Simulation summary

TaCo2Al [P4/mmm, #123] was studied in MACE-MPA-0 (machine-learned potential) (remark: doubtful: it relaxed to a cell whose proportions differ from the given one's by over 8%), where its volume equals 13.0 Å³ per atom.